Simulation summary

Crystal & Space group & Theory & Result \\
\hline
Ca2N (dicalcium nitride) & Pa-3, cubic & r²SCAN+rVV10 & D_calc 2.76 g/cm³; E_coh 3.66 eV/atom \\
yttrium silver gold oxide Y2AgAuO4 & P-6m2, hexagonal & DFT (r2SCAN) & D_calc 6.88 g/cm³; formation energy with respect to competing phases 51 meV/atom; E_coh 5.70 eV/atom \\
potassium tantalum nitride KTaN2 & Cmce, orthorhombic & DFT (r2SCAN) & D_calc 5.12 g/cm³; E_coh 5.58 eV/atom \\
barium tungsten rhenium nitride BaW3ReN5 & P4mm, tetragonal & r²SCAN+rVV10 & D_calc 11.90 g/cm³; formation energy with respect to competing phases 104 meV/atom; E_coh 6.53 eV/atom; N(EF) 0.22 per eV per atom \\
iron zinc carbide Fe3ZnC & R-3m, rhombohedral & DFT (r2SCAN) & D_calc 7.18 g/cm³; formation energy with respect to competing phases 97 meV/atom; E_coh 4.53 eV/atom; N(EF) 0.34 per eV per atom \\
MoSi2N4 & R3m & r²SCAN+rVV10 & D_calc 4.80 g/cm³; formation energy with respect to competing phases 28 meV/atom; E_coh 6.11 eV/atom \\
rubidium barium bismuth fluoride RbBaBiF6 & P-6, hexagonal & r²SCAN+U & D_calc 6.14 g/cm³; formation energy with respect to competing phases 19 meV/atom \\
Ba-Cu compound BaCu & P63/mmc, hexagonal & DFT (PBEsol) & D_calc 4.98 g/cm³; formation energy with respect to competing phases -32 meV/atom; N(EF) 0.53 per eV per atom \\
copper manganese oxide CuMn6O13 & P-1, triclinic & r²SCAN+U & D_calc 4.69 g/cm³; formation energy with respect to competing phases 46 meV/atom \\
Ba2AlHF6 & Pnma, orthorhombic & r²SCAN+rVV10 & D_calc 4.18 g/cm³; E_coh 5.13 eV/atom \\
Ca2SnO4 (calcium orthostannate) & Pbam, orthorhombic & DFT (r2SCAN) & D_calc 4.79 g/cm³; formation energy with respect to competing phases -26 meV/atom; E_coh 5.42 eV/atom \\
scandium molybdenum gallium carbide Sc2MoGaC2 & P63/mmc, hexagonal & DFT (r2SCAN) & D_calc 5.50 g/cm³; formation energy with respect to competing phases 43 meV/atom; E_coh 5.86 eV/atom; N(EF) 0.31 per eV per atom \\
lanthanum cerium oxide LaCeO2 & P-4m2, tetragonal & DFT (r2SCAN) & D_calc 5.98 g/cm³; E_coh 6.30 eV/atom; N(EF) 0.491 per eV per atom \\
zirconium cobalt arsenide Zr16Co2As17 & R-3m, rhombohedral & DFT (r2SCAN) & D_calc 6.84 g/cm³; formation energy with respect to competing phases 5 meV/atom; E_coh 5.49 eV/atom; N(EF) 0.35 per eV per atom \\
CrZr6Cl12 & R-3 & r²SCAN+rVV10 & D_calc 3.67 g/cm³; formation energy with respect to competing phases 78 meV/atom; E_coh 4.77 eV/atom \\
Hf3Ni4Sb4 & I-42m & DFT (r2SCAN) & D_calc 9.59 g/cm³; formation energy with respect to competing phases -99 meV/atom; E_coh 5.02 eV/atom \\